DFT results

According to SevenNet-0+D3(BJ) (machine-learned potential), Li₄BaSb₂ (space group R3̄m) has an average volume per atom of 23.2 Å3/atom.
According to TM, LaPtCu₄ (space group P6̄m2) has an average volume per atom of 15.8 Å3/atom.
According to PET-MAD-S 1.6 (machine-learned potential), YRu₂Ga₃ (space group P6/mmm) has an average volume per atom of 17.0 Å3/atom.
According to MACE-MPA-0 (machine-learned potential), Ru₂IrAg (space group Pmmm) has an average volume per atom of 14.8 Å3/atom.
At the r2SCAN+rVV10 level, 1T-HfS2 (space group P-3m1) (at 4.5 GPa) shows an average volume per atom of 20.3 Å3/atom.
At the r2SCAN+D3(BJ) level, InSbSe₃ (space group Cmc2₁) shows an average volume per atom of 26.7 Å3/atom.
According to r2SCAN, MgNaAgSnS4 (space group I-4) (+2.4% uniaxial strain along [001]) has an average volume per atom of 25.0 Å3/atom.
According to r2SCAN, ZnGa₂SnAs₄ (space group I4̄2m) has an average volume per atom of 24.0 Å3/atom.